Experimentally, TiO2 (brookite, Pbca) has a mean surface energy of 1 J/m² (calorimetry). DFT-PBEsol predicts that a (010)-oriented surface of brookite (TiO2) (thickness t = 9.3 Å) (remark: doubtful: it includes the strain energy of another functional's geometry) has a surface energy of 1.0 J m⁻².
DFT-PBEsol predicts that a (010)-oriented surface of NbMo5 (space group Cmmm) (thickness t = 8.9 Å) has a surface energy of 3.0 J m⁻².
SevenNet-0 (machine-learned potential) predicts that a (0001)-oriented surface of C40 TaSi2 (space group P6_222) (thickness t = 8.8 Å) has a surface energy of 1.5 J m⁻².
DFT-PBEsol gives the (0001) surface of α-quartz GeO2 (space group P3221) (9.5 Å film) a surface energy of 0.7 J m⁻².
MACE-MPA-0 (machine-learned potential) predicts that a (11-20)-oriented surface of CuPt-type In0.5Ga0.5As (thickness t = 4.2 Å) has a surface energy of 0.4 J m⁻².
DFT-PBEsol gives a (10-10)-oriented surface of PbCdS2 (space group R-3m) (thickness t = 6.9 Å) a surface energy of 0.5 J m⁻².
DFT-PBEsol gives a (100)-oriented surface of Pd4S (space group P-42_1c) (thickness t = 7.7 Å) a surface energy of 1.6 J m⁻².
PET-OMat-S+D3(BJ) (machine-learned potential) gives a (11-20)-oriented surface of ordered AlP0.5As0.5 (space group R3m) (thickness t = 11.8 Å) a surface energy of 1.0 J m⁻².